Computed values

[r2SCAN shifted to the HSE06 gap] Tl4V2O7 (P-3m1): direct optical absorption onset E_onset at 1 μm⁻¹ = 3.29 eV, calculated energy difference ΔE (absorption onset minus band gap) = 0.04 eV, direct optical absorption onset E_onset at 10 μm⁻¹ = 3.82 eV, coefficient of direct absorption for 589 nm light = 0.00 per μm, ideal solar cell efficiency η (thickness L = 0.5 μm, direct absorption) = 2.3 %
[r2SCAN+rVV10 shifted to the HSE06 gap] BCl3 (P63/m): direct optical absorption onset E_onset at 1 μm⁻¹ = 6.31 eV, calculated energy difference ΔE (absorption onset minus band gap) = 0.41 eV, direct optical absorption onset E_onset at 10 μm⁻¹ = 6.74 eV, coefficient of direct absorption for 589 nm light = 0.00 per μm, ideal solar cell efficiency η (thickness L = 0.5 μm, direct absorption) = 0.0 %
[r2SCAN shifted to the HSE06 gap] Ag5BiF8 (I-4): direct optical absorption onset E_onset at 1 μm⁻¹ = 3.70 eV, calculated energy difference ΔE (absorption onset minus band gap) = 0.30 eV, direct optical absorption onset E_onset at 10 μm⁻¹ = 4.20 eV, coefficient of direct absorption for 589 nm light = 0.00 per μm, ideal solar cell efficiency η (thickness L = 0.5 μm, direct absorption) = 0.5 %
[r2SCAN shifted to the HSE06 gap] NaZnSiO3(OH) (P212121): direct optical absorption onset E_onset at 1 μm⁻¹ = 5.88 eV, calculated energy difference ΔE (absorption onset minus band gap) = 0.50 eV, direct optical absorption onset E_onset at 10 μm⁻¹ = 6.72 eV, coefficient of direct absorption for 589 nm light = 0.00 per μm, ideal solar cell efficiency η (thickness L = 0.5 μm, direct absorption) = 0.0 %
[r2SCAN+rVV10 shifted to the HSE06 gap] MgSb2F12 (P-1): direct optical absorption onset E_onset at 1 μm⁻¹ = 7.16 eV, calculated energy difference ΔE (absorption onset minus band gap) = 0.12 eV, direct optical absorption onset E_onset at 10 μm⁻¹ = 7.78 eV, coefficient of direct absorption for 589 nm light = 0.00 per μm, ideal solar cell efficiency η (thickness L = 0.5 μm, direct absorption) = 0.0 %
[r2SCAN shifted to the HSE06 gap] ZnInAlS4 (I-4): direct optical absorption onset E_onset at 1 μm⁻¹ = 3.33 eV, calculated energy difference ΔE (absorption onset minus band gap) = 0.04 eV, direct optical absorption onset E_onset at 10 μm⁻¹ = 4.10 eV, coefficient of direct absorption for 589 nm light = 0.00 per μm, ideal solar cell efficiency η (thickness L = 0.5 μm, direct absorption) = 2.0 %
[r2SCAN shifted to the HSE06 gap] RbYHgO3 (P21/m): direct optical absorption onset E_onset at 1 μm⁻¹ = 3.99 eV, calculated energy difference ΔE (absorption onset minus band gap) = 0.28 eV, direct optical absorption onset E_onset at 10 μm⁻¹ = 4.38 eV, coefficient of direct absorption for 589 nm light = 0.00 per μm, ideal solar cell efficiency η (thickness L = 0.5 μm, direct absorption) = 0.1 %
[r2SCAN+U shifted to the HSE06 gap] CsFeSbF6 (P1): direct optical absorption onset E_onset at 1 μm⁻¹ = 5.60 eV, calculated energy difference ΔE (absorption onset minus band gap) = 1.54 eV, direct optical absorption onset E_onset at 10 μm⁻¹ = 5.71 eV, coefficient of direct absorption for 589 nm light = 0.00 per μm, ideal solar cell efficiency η (thickness L = 0.5 μm, direct absorption) = 0.0 %